First-principles data

ordered Ba$_{0.5}$Sr$_{1.5}$Sn in No. 26 by r²SCAN with spin–orbit coupling (remark: The undoped crystal's own electrons and holes change the coefficient by 10 μV/K or more up to 10¹⁹ per cm³ at 600 K and up to 10²⁰ at 900 K, and the second set's often at heavier doping and lower temperature too. Those values, of which some even have their sign reversed, hang on the gap, and on giving electrons and holes the same relaxation time. r2SCAN usually makes a gap too narrow. HSE06 gives these bands a gap of 0.55 eV) → undoped a-axis Seebeck coefficient at 300 K -320 uV/K, undoped a-axis Seebeck coefficient at 600 K -239 uV/K, undoped a-axis Seebeck coefficient at 900 K -202 uV/K, Seebeck coefficient S$_{b}$ of the undoped material at 300 K -653 uV/K, Seebeck coefficient S$_{b}$ of the undoped material at 600 K -404 uV/K, Seebeck coefficient S$_{b}$ of the undoped material at 900 K -310 uV/K